compound; space group; case; method; remark; work function φ [eV]
Ti2SiAsTe2; P-4m2; two-dimensional structure, 3-layer-thick film; r2SCAN-L; doubtful; 4.7
Ca3Ni4In4; -; (001) surface slab, thickness t ≈ 8 Å (ordered-cell indices); DFT-PBEsol; -; 4.1
Sc2ZrN3; Immm; (001) surface, 9.5 Å film; DFT (r2SCAN); -; 2.2
Hf5Ru6Sn(001) slab; Immm; 13.6 Å thick layer; DFT-PBEsol; -; 4.5